WIr3 (No. 221); vdW-DF3-opt2; density of states within about 0.4 eV of the Fermi level 0.787 states/eV per atom
beta-molybdenum diboride (No. 166), Cu atom occupying a Mo lattice site (CuMo), 1 in every 8 substituted; AM05; density of states within about 0.4 eV of the Fermi level 0.299 states/eV per atom
Sr2PdZn3Ga4 (C222), Ge substituting for Ga (site 2 of 3), 1 in 12; OFR2; density of states within about 0.4 eV of the Fermi level 0.416 states/eV per atom
In4NP2As (No. 25); HSE12; density of states within about 0.4 eV of the Fermi level 0.022 states/eV per atom
PdCu5 (No. 65), Zn atom occupying a Pd lattice site (ZnPd), Zn doping level: 25%; MGGAC; density of states within about 0.4 eV of the Fermi level 0.280 states/eV per atom
Ru2CoNi2Al3 (R3m); DFT-r2SCAN; density of states within about 0.4 eV of the Fermi level 0.520 states/eV per atom; spin polarisation near the Fermi level -37.95 %; largest spin moment on one atom 2.180 μB
IrNi3Se8, two-dimensional crystal; BLYP; density of states within about 0.4 eV of the Fermi level 0.517 states/eV per atom
Mg5Zn (Pmmm), Al substituting for Zn, 1 in 12; HSE12s; density of states within about 0.4 eV of the Fermi level 0.345 states/eV per atom